Within EAM (force field), TiCoAgAl (I-4m2) is found to have a volume of 15.7 Å³/atom.
Within HSE06, CaNaAuGeS4 (C2) ((010)-plane biaxial strain: -4.5%, cell clamped out of plane) is found to have a calculated smallest direct gap of 2.599 eV, a hole mass (harmonic mean over directions) of 0.771 m_e and a mean in-plane stress, positive in tension of -5.281 GPa.